DFT results

Rb2LiCl3 (space group P4/nmm, tetragonal) was studied in HSE06, where its calculated energy band gap equals 6.3 eV.
Within r2SCAN, MgGa2Te4 (space group I-42m, tetragonal) is found to have a calculated energy band gap of 1.0 eV.